compound  symmetry  case  method  remark  result
Pd3Tl2S2  R-3m  r2SCAN structure  r2SCAN+SOC + Boltzmann transport with a constant relaxation time  the same calculation in r2SCAN missed its lab check on Hall coefficients for a constant mean free path; a component's sign depends on the scattering that is assumed  ordinary R_H at 295 K (H ∥ a, low-field limit, negative if electron-like) -3.53 ×10⁻¹⁰ m³/C; 295 K low-field ordinary Hall coefficient (B along c, electrons negative, holes positive) 0.773 ×10⁻¹⁰ m³/C; direction-averaged ordinary low-field Hall coefficient R_H at 295 K (negative for electrons) -2.10 ×10⁻¹⁰ m³/C
nickel tin phosphide (Ni₂SnP)  No. 62  r2SCAN-relaxed structure, b < c < a  LAK + Boltzmann transport with a constant relaxation time  the same calculation in r2SCAN missed its lab check on Hall coefficients for a constant mean free path; so anisotropic that a polycrystal's value can lie far from the mean  ordinary R_H at 295 K (H ∥ a, low-field limit, negative if electron-like) 3.27 ×10⁻¹⁰ m³/C; low-field ordinary Hall constant at 295 K for a field applied along the b direction (positive if hole-like) 0.396 ×10⁻¹⁰ m³/C; 295 K low-field ordinary Hall coefficient (B along c, electrons negative, holes positive) 2.47 ×10⁻¹⁰ m³/C; direction-averaged ordinary low-field Hall coefficient R_H at 295 K (negative for electrons) 2.05 ×10⁻¹⁰ m³/C
Nb-Au compound Nb₃Au₂  No. 139  crystal structure from r2SCAN  PBEsol + Boltzmann transport with a constant relaxation time  the same calculation in r2SCAN missed its lab check on Hall coefficients for a constant mean free path  ordinary R_H at 295 K (H ∥ a, low-field limit, negative if electron-like) 2.62 ×10⁻¹⁰ m³/C; 295 K low-field ordinary Hall coefficient (B along c, electrons negative, holes positive) 1.85 ×10⁻¹⁰ m³/C; direction-averaged ordinary low-field Hall coefficient R_H at 295 K (negative for electrons) 2.36 ×10⁻¹⁰ m³/C
Li-Hg compound LiHg₃  No. 194  crystal structure from r2SCAN  r2SCAN + Boltzmann transport with a constant mean free path  this method missed its lab check  ordinary R_H at 295 K (H ∥ a, low-field limit, negative if electron-like) -1.27 ×10⁻¹⁰ m³/C; 295 K low-field ordinary Hall coefficient (B along c, electrons negative, holes positive) -1.40 ×10⁻¹⁰ m³/C; direction-averaged ordinary low-field Hall coefficient R_H at 295 K (negative for electrons) -1.31 ×10⁻¹⁰ m³/C
YRhGe  Pnma  r2SCAN structure, axes b < a < c  LAK + Boltzmann transport with a constant relaxation time  the same calculation in r2SCAN missed its lab check on Hall coefficients for a constant mean free path  ordinary R_H at 295 K (H ∥ a, low-field limit, negative if electron-like) 2.82 ×10⁻¹⁰ m³/C; low-field ordinary Hall constant at 295 K for a field applied along the b direction (positive if hole-like) 2.51 ×10⁻¹⁰ m³/C; 295 K low-field ordinary Hall coefficient (B along c, electrons negative, holes positive) -3.00 ×10⁻¹⁰ m³/C; direction-averaged ordinary low-field Hall coefficient R_H at 295 K (negative for electrons) 0.775 ×10⁻¹⁰ m³/C
rutile TaO₂  -  crystal structure from r2SCAN  HSE06 + Boltzmann transport with a constant relaxation time  the same calculation in r2SCAN missed its lab check on Hall coefficients for a constant mean free path; the lattice has imaginary phonons at 295 K in one or more functionals; so anisotropic that a polycrystal's value can lie far from the mean  ordinary R_H at 295 K (H ∥ a, low-field limit, negative if electron-like) -1.75 ×10⁻¹⁰ m³/C; 295 K low-field ordinary Hall coefficient (B along c, electrons negative, holes positive) -9.89 ×10⁻¹⁰ m³/C; direction-averaged ordinary low-field Hall coefficient R_H at 295 K (negative for electrons) -4.47 ×10⁻¹⁰ m³/C
Ba-Ag-Sn compound BaAg₂Sn₂  No. 139  crystal structure from r2SCAN  PBEsol + Boltzmann transport with a constant mean free path  the same calculation in r2SCAN missed its lab check  ordinary R_H at 295 K (H ∥ a, low-field limit, negative if electron-like) 0.969 ×10⁻¹⁰ m³/C; 295 K low-field ordinary Hall coefficient (B along c, electrons negative, holes positive) -0.659 ×10⁻¹⁰ m³/C; direction-averaged ordinary low-field Hall coefficient R_H at 295 K (negative for electrons) 0.426 ×10⁻¹⁰ m³/C
Ti₂AlC MAX phase  No. 194  crystal structure from r2SCAN  r2SCAN + Boltzmann transport with a constant mean free path  this method missed its lab check; the bands' parts of the mean Hall coefficient nearly cancel, so unequal scattering could change even its sign; so anisotropic that a polycrystal's value can lie far from the mean  ordinary R_H at 295 K (H ∥ a, low-field limit, negative if electron-like) -2.77 ×10⁻¹⁰ m³/C; 295 K low-field ordinary Hall coefficient (B along c, electrons negative, holes positive) 2.15 ×10⁻¹⁰ m³/C; direction-averaged ordinary low-field Hall coefficient R_H at 295 K (negative for electrons) -1.13 ×10⁻¹⁰ m³/C
Sr-Zn compound SrZn₅  No. 191  crystal structure from r2SCAN  r2SCAN + Boltzmann transport with a constant mean free path  this method missed its lab check  ordinary R_H at 295 K (H ∥ a, low-field limit, negative if electron-like) 1.72 ×10⁻¹⁰ m³/C; 295 K low-field ordinary Hall coefficient (B along c, electrons negative, holes positive) 0.203 ×10⁻¹⁰ m³/C; direction-averaged ordinary low-field Hall coefficient R_H at 295 K (negative for electrons) 1.22 ×10⁻¹⁰ m³/C
Pd-Bi compound Pd₅Bi₂  No. 12  r2SCAN-relaxed structure, b < c < a  LAK + Boltzmann transport with a constant relaxation time  the same calculation in r2SCAN missed its lab check on Hall coefficients for a constant mean free path  direction-averaged ordinary low-field Hall coefficient R_H at 295 K (negative for electrons) 0.340 ×10⁻¹⁰ m³/C
zirconium copper silicide (Zr₃Cu₄Si₂)  No. 189  crystal structure from r2SCAN  r2SCAN+SOC + Boltzmann transport with a constant mean free path  the same calculation in r2SCAN missed its lab check; a component's sign depends on the scattering that is assumed  ordinary R_H at 295 K (H ∥ a, low-field limit, negative if electron-like) -9.07 ×10⁻¹⁰ m³/C; 295 K low-field ordinary Hall coefficient (B along c, electrons negative, holes positive) -2.28 ×10⁻¹⁰ m³/C; direction-averaged ordinary low-field Hall coefficient R_H at 295 K (negative for electrons) -6.80 ×10⁻¹⁰ m³/C
NbOsTe4  Pmn21  r2SCAN structure, axes a < b < c  PBEsol + Boltzmann transport with a constant relaxation time  the same calculation in r2SCAN missed its lab check on Hall coefficients for a constant mean free path; without dispersion, so weakly bound layers or chains may lie too far apart; so anisotropic that a polycrystal's value can lie far from the mean  ordinary R_H at 295 K (H ∥ a, low-field limit, negative if electron-like) 26.9 ×10⁻¹⁰ m³/C; low-field ordinary Hall constant at 295 K for a field applied along the b direction (positive if hole-like) 18.9 ×10⁻¹⁰ m³/C; 295 K low-field ordinary Hall coefficient (B along c, electrons negative, holes positive) 18.4 ×10⁻¹⁰ m³/C; direction-averaged ordinary low-field Hall coefficient R_H at 295 K (negative for electrons) 21.4 ×10⁻¹⁰ m³/C